[AFQMC on the volume (against r²SCAN+rVV10)] Ba2PI (R-3m): correction by AFQMC to the volume = -0.7 %
[AFQMC on the volume (against r²SCAN)] α-rhombohedral elemental boron: correction by AFQMC to the volume = 0.0 %